At the derived from r²SCAN and from AFQMC on cohesion (with the RPA's size correction) level, theta-alumina shows a cohesive energy per volume by AFQMC of 0.686 eV/Å³.
At the the learned potential PET-MAD, at its own relaxed structure and not DFT's level, orthorhombic SrSc2SiO6 (Pnma) shows a volume in a learned potential, at its own relaxed structure of 13.42 Å³ per atom, a formation energy in a learned potential, at its own relaxed structures of -3.502 eV per atom and an energy above rivals in a learned potential, at its own relaxed structures of 78 meV per atom.
At the DFT (r2SCAN) level, orthorhombic InTaO2 (Pmm2) shows a density of 7.86 g/cm³, an energy above competing phases of 57 meV/atom, a cohesive energy of 6.12 eV/atom and a states at Fermi level of 0.16 per eV per atom.
According to r²SCAN+U, Li2V3O5 (P42/m) has a largest atomic moment of 1.78 μB, a magnetisation of 0.00 T and a lead of parallel spins over the best other order of -184 meV per magnetic atom.
According to r²SCAN+rVV10, Cu2MnHfS4 (Pmn21) has a volume of 18.5 Å³ per atom.
According to DFT-PBEsol, cubic Pt2Al3Si (Pn-3m) has a calculated band gap of 0.00 eV.
At the r²SCAN+U level, orthorhombic K2Fe3O4 (Ibam) shows a shear modulus of 18 GPa and a Young's modulus of 48 GPa.
According to DFT (r2SCAN), orthorhombic Pt4Ge5 (Cmc2_1) has a volume of 17.1 Å³ per atom.
At the DFT (r2SCAN) level, a (211) slab of A15 Nb3Ga (Pm-3n) shows a surface energy of 2.03 J/m².
At the r²SCAN+rVV10 level, Ag2CuSbO4 (P1) shows a volume of 13.6 Å³ per atom.
According to r²SCAN+rVV10, a (114) slab of tetragonal Cu3AlTe4 (I-42m) has a surface energy of 0.55 J/m².
According to DFT (r2SCAN), tetragonal FeNi4 (I4/m) has a bulk modulus of 211 GPa.
According to r²SCAN+rVV10, orthorhombic Cu5Se3 (P2_12_12) has a formation energy of -0.14 eV per atom.
At the DFT (r2SCAN) level, L21 Mn2TiAl shows a volume of 13.4 Å³ per atom.
According to r²SCAN+U, rhombohedral CuAuCrO5 (R-3) has a volume of 16.9 Å³ per atom.
At the r²SCAN+DMFT at 600 K with U = 6.4 eV, J = 0.82 eV and a fixed double counting level, hexagonal NbWMn4 (P6_3mc) (u: 6.4, j: 0.82, double counting: fixed, bands: r2scan, kelvin: 600) shows a magnetic ions' share of the states at the poorer edge of the gap by DMFT, taken as 0 if there is no gap or a wide band sets it of 0.00 %.
At the DFT (r2SCAN) level, orthorhombic LaHf4Mo2 (Cmmm) shows a density of 11.38 g/cm³, an energy above competing phases of 73 meV/atom and a states at Fermi level of 0.86 per eV per atom.
At the DFT (r2SCAN) level, trigonal K3Rh2 (P3) (remark: the magnetic order is undecided) shows a net magnetic moment of 0.02 μB per atom.
According to r²SCAN+rVV10, monoclinic La2ZnNiS6 (P2_1) has a largest atomic moment of 1.39 μB, a magnetisation of 0.00 T and a lead of parallel spins over the best other order of -23 meV per magnetic atom.
At the DFT (r2SCAN) level, Cu2AuGe (Pmma) shows a net magnetic moment of 0.00 μB per atom.
At the DFT (r2SCAN) level, Cu2Zr2O5 (P-1) (no spin) shows a formation energy of -2.58 eV per atom.
At the r²SCAN+U level, tetragonal CaPbCu2F8 (P4/mcc) shows a volume of 13.6 Å³ per atom.
At the DFT (r2SCAN) level, orthorhombic BaLaSbO5 (Pnma) shows a net magnetic moment of 0.00 μB per atom.
At the r²SCAN+rVV10 level, tetragonal Mn2Au2Te (I-4m2) (remark: the magnetic order is undecided) shows a largest atomic moment of 4.40 μB, a magnetisation of 0.00 T, a size of the spin polarisation at Fermi level of 0.00 % and a lead of parallel spins over the best other order of -56 meV per magnetic atom.